DFT results

## monoclinic Co3 O16 P4 V1 (Pm, No. 6)
r2SCAN+U results
vanadium site moment: -0.79 μB

## FeCrN2 (I-42d)
r²SCAN results
iron site moment: 3.26 μB
chromium site moment: -1.61 μB
nitrogen site moment: 0.20 μB

## tetragonal C1 Cl13 Cs4 Sc6 (I4<sub>1</sub>/amd, No. 141)
r2SCAN+rVV10 results
carbon site moment: -0.05 μB

## EuZr(BO3)2 (R-3)
r²SCAN results
europium site moment: 6.77 μB

## tetragonal Ni2 Pt1 Sc1 (P4/mmm, No. 123)
r²SCAN results
scandium site moment: -0.09 μB
nickel site moment: 0.41 μB
platinum site moment: 0.09 μB

## tetragonal Mo1 Ru2 V3 (P4/mmm, No. 123)
r²SCAN results
molybdenum site moment: -0.08 μB
ruthenium site moment: -0.10 μB

## cubic Fe2 W1 (Fd-3m, No. 227)
r²SCAN results
tungsten site moment: 0.08 μB
iron site moment: 2.54 μB

## tetragonal Ba4 Mg1 Sr1 (P4/mmm, No. 123)
r²SCAN results
magnesium site moment: 0.14 μB